Computed values

AlIn2N3 in C2/m / rev-vdW-DF2 / mean distance from the In site to its 3 nearest neighbours: 2.074 Å
AlGa2N3 in P3m1 / DFT (PBEsol) / bulk modulus: 193 GPa
monoclinic Hf2ScYO7 in C2, no. 5 / MACE-MPA-0+D3(BJ) (machine-learned potential) / formation energy: -3.66 eV per atom
tetragonal manganese nickel nitride in P4/mmm, no. 123 / DFT (PBEsol) / formation energy: -0.13 eV per atom
rhombohedral FeBi2ScO6 in R3, no. 146, +0.75% biaxial strain parallel to (0001) / PET-OMat-S (machine-learned potential) (remark: not the ground state) / energy relative to the unstrained cell: 1.341 meV/atom / mean in-plane stress, positive in tension: 2.054 GPa
tetragonal Ga2MgGeN4 in I-4, no. 82, -0.75% biaxial strain parallel to (001) / PET-OMat-S (machine-learned potential) / volume: 11.8 Å³ per atom
VW2SiGe5 in Cm / DFT (PBE) / calculated band gap: 0.00 eV
rhombohedral ordered AlAs0.5Sb0.5 in R3m, no. 160, shear strain of +1.5% between the [1-100] and [0001] directions / DFT-LDA / energy relative to the unstrained cell: 0.533 meV/atom / shear stress: 0.442 GPa
tetragonal ordered Ge0.25Si0.75 in P-4m2, no. 115, +1% biaxial strain parallel to (100) / GW (G₀W₀@PBE) / calculated band gap: 0.78 eV
orthorhombic aluminum tantalate in Cmmm, no. 65, -1% biaxial strain parallel to (100) / HSE06@PBE / calculated smallest direct gap: 3.677 eV
tetragonal Li6NBr3 in I4/m, no. 87 / PET-OMat-S (machine-learned potential) / formation energy: -1.17 eV per atom
tetragonal AlSc2N3 in I-4m2, no. 119 / vdW-DF-cx / volume: 13.1 Å³ per atom